{"formula": "TaN", "sg": "P-62m", "case": "interstitial C, most stable site, C takes a site of N and pushes that atom out, C next to 5 Ta, host N displaced off the lattice sites", "xc": "r²SCAN", "ħω_min of the three C normal modes (frozen host) [meV]": 84, "second-lowest of the three local vibrational mode energies of C (host atoms fixed) [meV]": 86, "highest vibrational mode energy ħω of C (host atoms fixed) [meV]": 93}
{"formula": "Os", "sg": "P63/mmc", "case": "C migration by the interstitial mechanism, at the highest saddle for diffusion along [001], C next to 3 Os", "xc": "r²SCAN", "energy ħω of the lower of the two C modes transverse to the diffusion path (frozen lattice) [meV]": 119, "higher C vibrational frequency ħω normal to the jump path in a rigid host lattice [meV]": 119}